Computed values

Crystal, Symmetry, System, Method, Remark, Result
SiC, P6₃mc, "decohesion at a (0001) layer of interstitial hydrogen atoms, 4H polytype, 24.4 H per nm² or 2 per primitive cell of the plane, neutral cell, cut between atomic planes 1.89 Å apart, with Si outermost on one side and C on the other, with H on the relaxed surface after cleaving", r²SCAN, may depend on the slab's thickness; may be a surface state, "depth of the highest filled level below the vacuum level (of the face with H, on the side cut with Si outermost) 6.22 eV; depth of the highest filled level below the vacuum level (of the face with H, on the side cut with C outermost) 3.76 eV"
CdTe, F-43m, "(110) surface, 18.5 Å slab, relaxed in the 1×1 cell, cut between atomic planes 2.32 Å apart, with Cd and Te outermost on both sides", r²SCAN, may be a surface state, depth of the highest filled level below the vacuum level 5.53 eV